| Crystal | Space group | Theory | Volume [Å³ per atom] |
|---|---|---|---|
| HfVO4 | Cmmm | PET-OMat-S (machine-learned potential) | 11.5 |